First-principles data

With r²SCAN, we obtain for an extra B atom in amorphous Al60Ti40 (in one cell, at the highest saddle of the easiest endless path, with nearby atoms Ti 2.08, Al 2.10, Al 2.13, Ti 2.14, Ti 2.14 Å away) (remark: a learned potential made the glass) an approx. partial volume V_B of 10.8 Å3, a B-induced change in total cell magnetization of -1.93 μ_B and a displacement of the most displaced host atom (Ti) of 0.61 Å.